First-principles data

At the r2SCAN meta-GGA level, CaZnPF [P4/nmm] shows an incompressibility of 71 GPa.

At the r2SCAN+rVV10 level, C16H30N4O2S2 [P-1] shows an incompressibility of 14 GPa.

At the r2SCAN+rVV10 level, Ba2YInSe5 [Cmc2_1] shows an incompressibility of 40 GPa.

At the r2SCAN meta-GGA level, Sc4O5 [I4/m] shows an incompressibility of 171 GPa.